- ZrHfO4 [#4], rhenium replacing zirconium, chemically ordered alloy, elemental reservoirs (Δμi = 0 for all species): HSE06 (remark: an unsure finite-size correction; a hybrid suits this metal reservoir poorly; not checked against measurements) defect formation energy of the -5 charge state for EF at the valence band edge 31.77 eV